[DFT-r2SCAN] amorphous InGaZnO4 with a low mass density of 5.53 g cm⁻³, Ga atom (with a share of the trapped electrons; neighbours O at 1.88, 1.91 and 1.93 Å; nearest metal In at 2.62 Å; 3.0 Å from the defect) at interstitial H (charge -1; as a hydroxyl; nearest metals Ga at 2.6 Å, Ga at 2.7 Å, Zn at 2.8 Å, In at 2.9 Å and In at 3.0 Å) (remark: a learned potential made the glass; metals trap two of the electrons, and in HSE06 such forms are almost never as stable as charge +1; includes a lasting rearrangement of the glass): Δns in the atomic sphere relative to the same atom without the defect = 0.08